DFT results

1. YGaN2 (No. 166): PW91 me* 0.42 m_e
2. GeSe (germanium selenide), two-dimensional crystal, +1.6% in-plane biaxial strain: DFT (PBEsol) me* 0.23 m_e
3. CdBi4Te7 (No. 164): revPBE (remark: doubtful) me* 0.10 m_e
4. BaCaO2 (P-6m2): r²SCAN+D3(BJ) me* 0.63 m_e
5. ordered Hf0.75Zr0.25O2 (No. 38), same cell size and shape as Hf3TiO8: DFT (PBEsol) me* 0.95 m_e
6. Ba2PbSn3O9 (No. 123): DFT (PBEsol) me* 0.21 m_e
7. SrCdAsI (No. 25): PBE+D3(BJ) me* 0.21 m_e
8. ilmenite-type ZnGeO3 (R-3): DFT (LDA) me* 0.21 m_e